MgSnS2, ultrathin sheet; GLLB-SC; calculated Eg^dir 3.195 eV